crystal & symmetry & theory & formation energy [eV/atom] \\
\hline
Lu4IrBi2 & I4/mcm & DFT-r2SCAN & -0.87 \\